Calculations on BeGeSb2 [I-42d] with DFT-PBEsol yield a C44 of 44.68 GPa, a VRH Poisson's ratio of 0.238, a longitudinal wave velocity of the polycrystalline aggregate of 4.448 km/s, a speed of sound (shear waves, polycrystal) of 2.608 km/s and an elastic Debye temperature θ_D of 294.3 K.
With PET-MAD-S 1.6 (machine-learned potential), we obtain for HfRuTe [F-43m] an isotropic shear modulus μ (Hill approximation) of 51.78 GPa, a Young's modulus (Voigt–Reuss–Hill average) of 138.6 GPa, a C11 of 228.4 GPa, a C12 of 100.2 GPa, a C44 of 44.87 GPa and a VRH Poisson's ratio of 0.338.